Crystal  Space group  System  Functional  Workfunction [eV]
(01-12) Th2BaN3 surface  P-3m1, No. 164  -  r2SCAN  2.23
(001) HgPt4Mg3 surface  P4/mmm, No. 123  -  r2SCAN  4.53
LaMg2Pd  Cmcm  (001) surface  r2SCAN+rVV10  3.36
NaPt3O4  Pm-3n  (211) surface  r2SCAN+rVV10  5.14
(110) OsGe2 surface  C2/m, No. 12  -  r2SCAN+rVV10  4.84
(110) CsCl-type ZnLa surface  Pm-3m, No. 221  -  PBE  2.96
LaRh  Cmcm  (010) surface  r2SCAN  2.75
(110) ZnOsSc2 surface  Fm-3m, No. 225  -  r2SCAN+rVV10  3.92
(0001) Al2Ba3Si2H2 surface  R-3m, No. 166  -  r2SCAN+rVV10  2.51
(210) B2 BeNi surface  -  NSP calculation  PBE  4.66
(001) ReCe2N3 surface  Immm, No. 71  -  r2SCAN+rVV10  2.29
(10-10) TaCsSe3 surface  P63/mmc, No. 194  -  PBE  4.16
(001) Zn2Rh4Cs3As6 surface  I4/mmm, No. 139  -  r2SCAN+rVV10  1.56
(110) SrN2 surface  I4/mmm, No. 139  -  r2SCAN+rVV10  1.89
Cs2Pt3CdTl4  P6/mmm  (0001) surface  r2SCAN  1.23
Ti2Ta2Hg2C3  P-3m1  (0001) surface  r2SCAN+rVV10  4.56